Simulation summary

r²SCAN gives As on In's site in zinc-blende InP in F-43m (net spin 0 μB at charge +2 and 1 μB at charge +1) (remark: this method missed its lab check) a (2+/+) thermodynamic transition level above the valence band edge of 0.32 eV and a (2+/+) thermodynamic transition level below the conduction band edge of 0.71 eV.
DD-r2SCAN gives a defect pair of hafnium-site titanium and hafnium-site magnesium (Ti$_{\mathrm{Hf}}$–Mg$_{\mathrm{Hf}}$) in monoclinic HfO$_2$ (total magnetic moment 0 μB for q = 0 and 1 μB for q = -1, metastable configuration at q = 0) (remark: may be a broken-symmetry spin state; one charge is never the lowest (negative U)) a (0/-) thermodynamic transition level above the valence band edge of 1.08 eV and a (0/-) thermodynamic transition level below the conduction band edge of 5.50 eV.
r2SCAN+rVV10 + SOC predicts that F_S in free-standing puckered monolayer SnS (remark: one charge is never the lowest in HSE06 (negative U); such values missed their lab check) has a (+/0) thermodynamic transition level above the valence band edge of 1.34 eV, a (+/0) thermodynamic transition level below the conduction band edge of 0.45 eV, a (+1/0) charge transition level relative to the vacuum level of -3.62 eV, a (0/-) thermodynamic transition level above the valence band edge of 1.25 eV, a (0/-) thermodynamic transition level below the conduction band edge of 0.54 eV and a (0/-1) charge transition level relative to the vacuum level of -3.71 eV.
HSE06 gives zirconium-site palladium (Pd$_{\mathrm{Zr}}$) in ordered Hf$_{0.5}$Zr$_{0.5}$O$_2$ in P-1, no. 2 (ordered alloy) (remark: less sure for a partly filled d or f shell; the host's gap may be too narrow) a (2-/3-) thermodynamic transition level above the valence band edge of 4.33 eV, a (2-/3-) thermodynamic transition level below the conduction band edge of 1.12 eV, a (3-/4-) thermodynamic transition level above the valence band edge of 5.02 eV and a (3-/4-) thermodynamic transition level below the conduction band edge of 0.43 eV.
r²SCAN predicts that a tellurium self-interstitial (Te$_{\mathrm{i}}$) in zincblende CdTe (spin-polarized, total moment 0 μB at charge state +2 and 1 μB at charge state +1) (remark: the same atoms are lower as another defect; one charge would lose its carrier to a band; this method missed its lab check) has a (2+/+) thermodynamic transition level above the valence band edge of -0.15 eV and a (2+/+) thermodynamic transition level below the conduction band edge of 1.32 eV.
DD-RSH-CAM predicts that Ag on Li's site in ferroelectric LiNbO3 in R3c (remark: a less sure level; less sure for a partly filled d or f shell; a charge may not be stable) has a (2+/+) thermodynamic transition level above the valence band edge of 2.08 eV, a (2+/+) thermodynamic transition level below the conduction band edge of 4.11 eV, a (+/0) thermodynamic transition level above the valence band edge of 2.30 eV and a (+/0) thermodynamic transition level below the conduction band edge of 3.90 eV.
r2SCAN with HSE06 band edges gives aluminum-site platinum (Pt$_{\mathrm{Al}}$) in ordered In$_{0.25}$Al$_{0.75}$P in P-43m, no. 215 (ordered alloy) (remark: spin-orbit coupling matters here, and is left out; less sure for a partly filled d or f shell; a charge may not be stable; the host's gap may be too narrow) a (2+/+) thermodynamic transition level above the valence band edge of 0.10 eV and a (2+/+) thermodynamic transition level below the conduction band edge of 2.30 eV.
r2SCAN+rVV10 on r2SCAN geometries predicts that Rh interstitial in a-MgSiO$_3$ (average of the lowest-energy sites of the cells) (remark: not checked against measurements; a learned potential made the glass) has a (3+/2+) thermodynamic transition level above the valence band edge of 0.89 eV, a (2+/+) thermodynamic transition level above the valence band edge of 1.06 eV, a (+/0) thermodynamic transition level above the valence band edge of 2.74 eV and a (0/-) thermodynamic transition level above the valence band edge of 2.83 eV.
r2SCAN+rVV10 gives substitutional Si on the Sn site in freestanding SnO monolayer (remark: the same atoms are lower as another defect; such values missed their lab check) a (+/0) thermodynamic transition level above the valence band edge of 1.71 eV, a (+/0) thermodynamic transition level below the conduction band edge of 1.71 eV, a (+1/0) charge transition level relative to the vacuum level of -4.14 eV, a (0/-) thermodynamic transition level above the valence band edge of 2.80 eV, a (0/-) thermodynamic transition level below the conduction band edge of 0.62 eV and a (0/-1) charge transition level relative to the vacuum level of -3.05 eV.
r²SCAN gives gallium-site silver (Ag$_{\mathrm{Ga}}$) in cubic GaAs (charge-state-specific ground-state geometry) a (0/-) thermodynamic transition level above the valence band edge of 0.20 eV, a d(E$_T$ − E$_V$)/dp, 0/-1 level of 2 meV/GPa and a linear pressure coefficient of E$_{CBM}$ − ε(0/-1) of 108 meV/GPa. As measured, GaAs (F-43m) has a defect level above the valence band of 0.23 eV (for Ag, acceptor, substitutional, DLTS).
r²SCAN predicts that a defect pair of a missing gallium atom and gallium-site cadmium (V$_{\mathrm{Ga}}$–Cd$_{\mathrm{Ga}}$) in wurtzite GaN in P6$_3$mc, no. 186 (spin-polarized, total moment 3 μB at charge state -1 and 2 μB at charge state -2) (remark: the spin is unsure; the pair isn't bound at some charges; this method missed its lab check) has a (-/2-) thermodynamic transition level above the valence band edge of 1.25 eV and a (-/2-) thermodynamic transition level below the conduction band edge of 1.11 eV.
r²SCAN predicts that Hf on Al's site next to interstitial H in α-Al2O3 in R-3c (net spin 0 μB at charge 0 and 1 μB at charge -1) (remark: this method missed its lab check) has a (0/-) thermodynamic transition level above the valence band edge of 6.77 eV and a (0/-) thermodynamic transition level below the conduction band edge of 0.38 eV.
HSE06 predicts that a defect pair of interstitial hydrogen and oxygen-site nitrogen (H$_{\mathrm{i}}$–N$_{\mathrm{O}}$) in β-Ga$_2$O$_3$ (3-coordinate O site, mean O–Ga bond length 1.87 Å, spin-only moments 1 μB (charge +1) and 0 μB (charge 0), charge +1 in a higher-lying local minimum) (remark: one charge is never the lowest (negative U)) has a (+/0) thermodynamic transition level above the valence band edge of 0.34 eV and a (+/0) thermodynamic transition level below the conduction band edge of 3.87 eV.
r2SCAN with HSE06 band edges gives dysprosium-site bismuth (Bi$_{\mathrm{Dy}}$) in bixbyite Dy$_2$O$_3$ (substitutional site 8a, coordination number 6 with O ligands, mean bond length at the site 2.28 Å) (remark: spin-orbit coupling matters here, and is left out; the host's gap may be too narrow; 4f levels left out) a (2+/0) thermodynamic transition level above the valence band edge of 1.73 eV, a (2+/0) thermodynamic transition level below the conduction band edge of 3.72 eV, a (0/2-) thermodynamic transition level above the valence band edge of 4.73 eV and a (0/2-) thermodynamic transition level below the conduction band edge of 0.72 eV.
HSE06 predicts that zinc-site cobalt (Co$_{\mathrm{Zn}}$) in ordered Mg$_{0.5}$Zn$_{0.5}$Se in P-4m2, no. 115 (ordered alloy) (remark: less sure for a partly filled d or f shell; a charge may not be stable; the host's gap may be too narrow; this method missed its lab check) has a (0/-) thermodynamic transition level above the valence band edge of 2.90 eV and a (0/-) thermodynamic transition level below the conduction band edge of 0.04 eV.
DD-r2SCAN gives the antimony–vacancy pair (E center) (V$_{\mathrm{Ge}}$–Sb$_{\mathrm{Ge}}$) in diamond-cubic Ge in Fd-3m, no. 227 (charge-state-specific ground-state geometry) (remark: the spin is unsure) a (0/-) thermodynamic transition level above the valence band edge of 0.14 eV, a d(E$_T$ − E$_V$)/dp, 0/-1 level of 0 meV/GPa and a linear pressure coefficient of E$_{CBM}$ − ε(0/-1) of 48 meV/GPa.